First-principles data

When orthorhombic Ag$_2$CuSn (Pmm2) (+2% uniaxial strain along [010]) is calculated with PW91, the calculated bandgap is 0.00 eV.
We ran DFT (PBE) on orthorhombic Li$_3$O$_4$Sb (Pmn2$_1$) (at 3 GPa) and found that its calculated bandgap is 2.80 eV.
When orthorhombic LaNaO$_6$Zr$_2$ (Pmm2) (at 3 GPa) is calculated with HSE06@PBE, the calculated bandgap is 5.43 eV.
When oldhamite (CaS) (-1% uniaxial strain along [001]) is calculated with B3LYP, the calculated bandgap is 3.92 eV. In experiments on unstrained CaS (cubic, Fm-3m), the band gap is 4.52 eV (single crystal, indirect, optical absorption).
When tetragonal ordered Ba$_{0.5}$Ca$_{0.5}$TiO$_3$ (P4/mmm) (+2.4% biaxial strain in the (110) plane, other dimensions held) is calculated with DFT-LDA, the calculated bandgap is 1.68 eV.
When monoclinic ordered In$_{0.5}$Ga$_{0.25}$Al$_{0.25}$N (Pc) (+1.6% biaxial strain in the (001) plane, other dimensions held) is calculated with HSE06@PBE, the calculated bandgap is 1.78 eV.
We ran HSE06+D3(BJ)-ATM on luzonite-type In$_{0.25}$Ga$_{0.75}$As and found that its calculated bandgap is 0.98 eV. Experiment gives In0.25Ga0.75As (alloy, F-43m) a band gap of 1.18 eV (film, strained on GaAs, optical measurement).
We ran DFT (PBE) on zincblende Sn$_{0.5}$Ge$_{0.5}$ (at 4 GPa) and found that its calculated bandgap is 0.00 eV.